Computed values

Formula  Space group  Functional  Electron effective mass mn* (density of states) [mₑ]  Conduction-band effective DOS at room temperature [cm^-3]  E_CB2 − E_CB1 [eV]  Hole eff. mass [mₑ]  Hole density-of-states effective mass [mₑ]  Nv at room temperature [cm^-3]
HfSr6O8  Fm-3m  r²SCAN  0.51  9.1e+18  0.23  2.6  12  1e+21